Simulation summary

[r2SCAN] platinum silicide Pt4Si [No. 129]: formation energy = -0.48 eV/atom
[r2SCAN] intermetallic SrZnAl3 [No. 107]: formation energy = -0.32 eV/atom
[r2SCAN] sodium thallium oxide NaTlO2 [No. 166]: formation energy = -1.21 eV/atom
[r2SCAN+rVV10] mercury cadmium telluride Hg3CdTe4 [No. 215]: formation energy = -0.25 eV/atom
[r2SCAN+D4] IOSc [No. 129]: formation energy = -2.80 eV/atom
[r2SCAN] chromium gallium nitride Cr3GaN [No. 115]: formation energy = -0.35 eV/atom
[r2SCAN+rVV10] rubidium copper tantalum selenide RbCu2TaSe4 [No. 40]: formation energy = -0.85 eV/atom
[HSE06] K2SeO3 [P-3]: formation energy = -1.49 eV/atom [expt.: K2SeO3 (phase not stated): formation enthalpy = -982 kJ/mol (298 K)]
[r2SCAN] CClLa2 [No. 166]: formation energy = -1.26 eV/atom
[r2SCAN] L12 Al3Ti [No. 221]: formation energy = -0.41 eV/atom [expt.: Al3Ti (I4/mmm): formation enthalpy = -34 kcal/mol]
[r2SCAN+rVV10] double perovskite Cl6Cs2LiLu: formation energy = -2.52 eV/atom
[r2SCAN] A15 GaNb3: formation energy = -0.24 eV/atom